crystal; symmetry; system; method; unit-cell parameter a [Å]; unit-cell parameter c [Å]; mass density [g/cc]; average nearest-neighbour interatomic distance [Å]; shortest Ga nearest-neighbour distance [Å]; longest Ga–neighbour distance in the first coordination sphere [Å]
GaIn4As3P2; R3m; at 1 GPa; r2SCAN; 4.177; 51.37; 5.236; 2.534; 2.439; 2.502